Simulation summary

crystal  symmetry  case  expt.  functional  electron work function [eV]
(100)-oriented In4Ba surface  I4/mmm, No. 139  7.4 Å film  -  PBE  3.87
AlNi  -  (11-20) film, about 8 Å thick ({110} on the underlying cubic axes)  -  rev-vdW-DF2  4.50
FePdNi  Imm2  (010) surface, 5.3 Å film  -  BLYP  4.01
β-SbO2  C2/c  (100) surface, 8.7 Å film  -  PBE  6.84
(110)-oriented ZrTi2CN2 surface  I4mm, No. 107  4.4 Å film  -  r2SCAN  2.61
(110)-oriented C11b WSi2 surface  -  20.4 Å film  WSi2 (I4/mmm): work function = 4.62 eV  PBE  4.41
(100)-oriented TiSi surface  Cmmm, No. 65  5.5 Å film  -  PBE  3.94
(001)-oriented PtCo surface  C2/m, No. 12  4.4 Å film  -  PBEsol  5.41